DFT results

* a regular Si-Si bond near the interface of SiO2 on Si0.75Ge0.25(001) strained to Si, 1.5 Å into the Si0.75Ge0.25 from interface 1, at a site bonded to 1 O + 3 Si: DFT-r2SCAN (remark: one site in one model; shallow levels aren't counted) stable charge across the gap of Si0.75Ge0.25 0.00 e